DFT results

formula & system & functional & remark & ΔE vs. 0.25 BaTiO$_{3}$ (perovskite) + 0.75 NdAlO$_{3}$ (perovskite) [meV per formula unit] \\
\hline
perovskite BaTiO3 with 6 Nd for Ba and 6 Al for Ti in 8 formula units & one quasi-random cell, stress-free & LDA & not checked against measurements & 146.2 \\